Computed values

Task: estimate the r2SCAN result for a copper dopant on a zinc site (CuZn) in InZnGeAs3 in Cm, #8 (substituted fraction x = 1/6).
Answer: substitution energy 0.98 eV

Q: What does DD-r²SCANH give for Al3Ga5P5As3 in P1, #1?
A: The calculated width of the largest electronic gap close to E_F is 1.170 eV and the calculated E_gap (HOMO-LUMO) is 1.170 eV.

Task: estimate the PBEsol result for a copper dopant on a nickel site (CuNi) in BiNiTe in Pmn2_1, #31 (substituted fraction x = 1/8).
Answer: electronic density of states near the Fermi level (within about 0.4 eV) 0.499 states/eV per atom

Q: What does PET-MAD-S 1.6+D3(BJ) (machine-learned potential) give for Rb3Ag3As2 in R-3m?
A: The incompressibility is 26 GPa.